DFT results

8H-ZnS, P on the S site, 2b site (1/3, 2/3, 0.22) by hybrid DFT (HSE06) → E(0/-) - E$_{VBM}$ 0.94 eV, E$_{CBM}$ - E(0/-) 2.45 eV [measured: ZnS (phase not stated): defect level above the valence band 550 meV (for P, acceptor)]
monoclinic Ga$_{2}$O$_{3}$, F on the O site next to S on the O site by PBE0 (remark: the host may rearrange around F_O–S_O(+5); F_O–S_O(+5) may not be converged) → E(5+/3+) - E$_{VBM}$ 1.32 eV
hexagonal MgRbF$_{3}$, F-site vacancy, 6h site at (0.52, 0.04, 0.25) by r²SCAN with HSE06 band edges (remark: further charges may be stable) → E(+/0) - E$_{VBM}$ 7.20 eV, E$_{CBM}$ - E(+/0) 2.10 eV, E(0/-) - E$_{VBM}$ 8.81 eV, E$_{CBM}$ - E(0/-) 0.49 eV
Al$_{4}$CdAs$_{4}$Se (R3m, rhombohedral), Li on the Cd site by DD-RSH-CAM (remark: further charges may be stable) → E(0/-) - E$_{VBM}$ 0.45 eV, E$_{CBM}$ - E(0/-) 1.97 eV
norsethite BaMgC$_{2}$O$_{6}$ (R$\bar{3}$c, rhombohedral), H interstitial defect by hybrid DFT (HSE06) (remark: further charges may be stable) → E(+/-) - E$_{VBM}$ 3.24 eV, E$_{CBM}$ - E(+/-) 3.03 eV
MgCd7O8 (P3m1), interstitial Mg by hybrid DFT (HSE06) (remark: further charges may be stable) → E(2+/+) - E$_{VBM}$ 1.38 eV, E$_{CBM}$ - E(2+/+) 0.08 eV, E(+/0) - E$_{VBM}$ 1.44 eV, E$_{CBM}$ - E(+/0) 0.02 eV
CdZnTe2 (Cm), Al on Zn's site, site 2a at 0.75 0 0.25 by hybrid DFT (HSE06) → E(+/0) - E$_{VBM}$ 1.82 eV, E$_{CBM}$ - E(+/0) 0.01 eV
SrP$_{2}$ (strontium phosphide) (P2$_{1}$/c, monoclinic), H interstitial defect by r²SCAN with HSE06 band edges → E(+/-) - E$_{VBM}$ 0.91 eV, E$_{CBM}$ - E(+/-) 0.54 eV
rhombohedral BiBa$_{2}$SbO$_{6}$, antisite Bi on the Ba sublattice by r²SCAN with HSE06 band edges (remark: further charges may be stable) → E(+/0) - E$_{VBM}$ 1.96 eV, E$_{CBM}$ - E(+/0) 0.91 eV
polar orthorhombic HfO$_{2}$ (Pca2$_{1}$, orthorhombic), Zr on the Hf site next to a Hf-site vacancy by PBE0 (remark: Zr_Hf–v_Hf(0) has rearranged away from the named sites; the host may rearrange around Zr_Hf–v_Hf(0); the host may rearrange around Zr_Hf–v_Hf(-1); Zr_Hf–v_Hf can rearrange into a lower defect) → E(0/-) - E$_{VBM}$ 1.98 eV
tungstenite (WS$_{2}$) (P6$_{3}$/mmc, hexagonal), Ge on the W site by r²SCAN+rVV10 with HSE06 band edges → E(0/-) - E$_{VBM}$ 0.34 eV, E$_{CBM}$ - E(0/-) 1.23 eV, E(-/2-) - E$_{VBM}$ 0.92 eV, E$_{CBM}$ - E(-/2-) 0.66 eV
In$_{6}$PtGe$_{2}$O$_{9}$ (Fm$\bar{3}$m, cubic), O self-interstitial by r²SCAN with HSE06 band edges → E(3+/2+) - E$_{VBM}$ 0.22 eV, E$_{CBM}$ - E(3+/2+) 2.33 eV, E(2+/+) - E$_{VBM}$ 0.76 eV, E$_{CBM}$ - E(2+/+) 1.79 eV, E(+/0) - E$_{VBM}$ 0.85 eV, E$_{CBM}$ - E(+/0) 1.69 eV